transition-state theory on RPBE with PBEsol's prefactor run on isolated Si adatom on Zr(0001) (remark: the same calculation in r2SCAN+rVV10 missed its lab check on barriers; probably depends on the cell's size; the program warned about an electronic state; the slab's magnetism may be an artefact; the prefactor is assumed, and may be tenfold off) finished: atomic exchange rate per path, adatom with surface atom, at 25 °C = 11 s⁻¹, atomic exchange rate per path, adatom with surface atom, at 100 °C = 2500 s⁻¹, atomic exchange rate per path, adatom with surface atom, at 250 °C = 1.2e+06 s⁻¹, atomic exchange rate per path, adatom with surface atom, at 400 °C = 3.9e+07 s⁻¹
transition-state theory on RPBE with r2SCAN+rVV10's prefactor run on adsorbed W monomer on Cu(110) stretched biaxially by 3% (remark: not checked against measurements; the adatom is metastable, as it's lower once it enters or rearranges the surface; functionals disagree on its spin; the prefactor is assumed, and may be tenfold off; only a scale, as the barrier is under 3 kT) finished: atomic exchange rate per path, adatom with surface atom, at 100 °C = 1.1e+11 s⁻¹, atomic exchange rate per path, adatom with surface atom, at 250 °C = 2.5e+11 s⁻¹, atomic exchange rate per path, adatom with surface atom, at 400 °C = 4e+11 s⁻¹